Calculated properties

Crystal  Space group  Theory  Mean interband ε2 from 800 to 2500 nm
LaRhAu2  No. 139  DFT (r2SCAN)  18
SmCuP2  No. 139  DFT (r2SCAN)  15
Rh2HfAl  I4/mmm  DFT (r2SCAN)  15
Ni3Cu  No. 194  DFT (r2SCAN)  48
Ba4RhI2Cl  No. 10  r2SCAN+rVV10  3.9
GdCo2B2  I4/mmm  DFT (r2SCAN)  22
Ti4ZnGa3  Fmmm  DFT (r2SCAN)  27
YbGa2  No. 194  DFT (r2SCAN)  29
YRu  No. 194  DFT (r2SCAN)  10
Sc6InAs2Se3  C2/m  DFT (r2SCAN)  17
Mg4Pd2Ag3  No. 164  DFT (r2SCAN)  14
Ta4ZnC2As  No. 187  DFT (r2SCAN)  33
Rh6IrPt5  No. 71  DFT (r2SCAN)  68
AcThTe6  No. 38  r2SCAN+rVV10  7.9
Sc8C3OSe3  No. 166  DFT (r2SCAN)  10
ScRh3Ga2  No. 65  DFT (r2SCAN)  26